Calculated properties

Compound; System; Functional; Remark; Result
clean Ru(0001) surface; "reaction Cu(hfac)2 → Cu(hfac)* + hfac* (Cu(hfac)2 = bis(hexafluoroacetylacetonato)copper) at a full inhibitor layer of aniline (bound by aniline → C6H6N* + ½ H2; 1.9 per nm²), less one molecule per cell,, 10 Pa gas pressure, 1.57 nm² cell"; transition-state theory on r²SCAN+rVV10; "not checked against measurements; from a constrained structure, not a true saddle; with estimated vibrations"; "log10 of net reaction events per site per second at 150 °C, disregarding competing reactions 4.1; log10 of net reaction events per site per second at 250 °C, disregarding competing reactions 4.0; log10 of net reaction events per site per second at 350 °C, disregarding competing reactions 3.9"
amorphous HfO2 with 6.7 OH per nm²; "reaction O-H* + InMe3 → O-InMe2* + CH4 (InMe3 = trimethylindium) at a full inhibitor layer of (dimethylamino)trimethylsilane (bound by SiMe3(NMe2) + H* → SiC3H9* + C2H7N; 2.5 per nm²), 1.19 nm² cell, gas at 10 Pa"; transition-state theory on optB88-vdW//r²SCAN+rVV10; "not checked against measurements; one patch of a glass that a learned potential made; with estimated vibrations"; "log10 of net reaction events per site per second at 150 °C, disregarding competing reactions -1.8; log10 of net reaction events per site per second at 250 °C, disregarding competing reactions -2.2; log10 of net reaction events per site per second at 350 °C, disregarding competing reactions -2.4"
bare Cu(111); "reaction HfI4 → HfI3* + I* at a full inhibitor layer of butylphosphonic acid (bound by BuPO3H2 → PC4H10O3* + ½ H2; 5.4 per nm²), 1.48 nm² cell, gas at 10 Pa"; transition-state theory on optB88-vdW//r²SCAN+rVV10; "not checked against measurements; a higher saddle may lie on the way; a product has no bond to the surface, and might desorb; a surface atom is drawn up, over an unknown barrier; an inhibitor lifts off the surface, over an unknown barrier; an unconfirmed saddle; includes a rearrangement of the surface; the inhibitors move aside, over an unknown barrier; the product can fall back, so it assumes a further step that takes 1 s; with estimated vibrations"; "log10 of net reaction events per site per second at 150 °C, disregarding competing reactions -5.0; log10 of net reaction events per site per second at 250 °C, disregarding competing reactions -6.6; log10 of net reaction events per site per second at 350 °C, disregarding competing reactions -7.7"
pristine (100) surface of TiN; (cyclopentadienyl)tris(dimethylamido)zirconium adsorbed, 10 Pa gas pressure, 1.16 nm² cell; transition-state theory on r²SCAN+rVV10; "not checked against measurements; crowded by its periodic images"; log₁₀ of the equilibrium fractional surface coverage of the undissociated molecule at 250 °C, reactions excluded 0.0
α-cristobalite SiO2(101) surface with a single-silanol density of 4.9 nm⁻²; methoxo(methyl)bis(methylcyclopentadienyl)hafnium adsorbed, 1.63 nm² supercell; transition-state theory on rev-vdW-DF2//r²SCAN+rVV10; not checked against measurements; "Ea(molecular desorption, 250 °C) in the Arrhenius rate law 0.90 eV; log10 of the rate constant for non-dissociative desorption in s⁻¹ at 150 °C 8.8; log10 of the rate constant for non-dissociative desorption in s⁻¹ at 250 °C 10.9; log10 of the rate constant for non-dissociative desorption in s⁻¹ at 350 °C 12.3"
clean W(110) surface; "reaction [C2H5O]* + HfI4 → I* + [C2H5O]HfI3 at a full inhibitor layer of ethanol (bound by EtOH → C2H5O* + ½ H2; 6.7 per nm²), 10 Pa gas pressure, 1.48 nm² cell"; transition-state theory on r²SCAN+rVV10; "not checked against measurements; a lower path may exist; from a constrained structure, not a true saddle; the separated products may be too high; the top may be a constrained point on the way into the layer; with estimated vibrations"; "log10 of net reaction events per site per second at 150 °C, disregarding competing reactions -9.9; log10 of net reaction events per site per second at 250 °C, disregarding competing reactions -8.4; log10 of net reaction events per site per second at 350 °C, disregarding competing reactions -7.4"
a-Al2O3 slab with 7.2 surface OH per nm²; "reaction O-H* + ZnEt2 → O-ZnEt* + C2H6 (ZnEt2 = diethylzinc) at a full inhibitor layer of (dimethylamino)trimethylsilane (bound by SiMe3(NMe2) + H* → SiC3H9* + C2H7N; 2.7 per nm²), less one molecule per cell,, 1.11 nm² supercell"; r²SCAN+rVV10; "one patch of a glass that a learned potential made; the slab has a lower form"; "partial charge of the reacting O atom at the transition state from Bader analysis -1.57 e; partial charge of the reacting H atom at the transition state from Bader analysis 0.45 e; partial charge of the reacting Zn atom at the transition state from Bader analysis 0.96 e; partial charge of the reacting C atom at the transition state from Bader analysis -0.40 e"
clean Mo(110) surface; "reaction [C2H5O]* + Ru(tmm)(CO)3 → [C2H5O]Ru(tmm)(CO)2* + CO (Ru(tmm)(CO)3 = tricarbonyl(trimethylenemethane)ruthenium) at a full inhibitor layer of ethanol (bound by EtOH → C2H5O* + ½ H2; 5.9 per nm²), less one molecule per cell,, 10 Pa gas pressure, 1.54 nm² cell"; transition-state theory on optB88-vdW//r²SCAN+rVV10; "not checked against measurements; a lower path may exist; from a constrained structure, not a true saddle; the reference layer relaxed to a lower form; the top may be a constrained point on the way into the layer; with estimated vibrations"; "Arrhenius parameter Ea for the rate constant from the adsorbed state at 250 °C 0.96 eV; log10 of the surface reaction rate constant relative to the adsorbed state, k in s⁻¹, T = 250 °C 4.2; log10 of the reaction probability per impingement at T = 250 °C -10.2"